Simulation summary

1. PdIn in Pm-3m, +2% biaxial strain in the (111) plane, other dimensions held: LDA lowest optical phonon at the zone centre (negative if imaginary) 126.7 cm⁻¹
2. Ta2HfS4Se2 in P-3m1, #164: rVV10 calculated band gap 0.00 eV
3. BaLiAs in P-6m2, #187: RPA@r2SCAN formation energy -1.11 eV per atom
4. Sn2Si3C3 in Pm, #6: r²SCAN (remark: without LO-TO splitting) highest zone-center phonon frequency 1000 cm⁻¹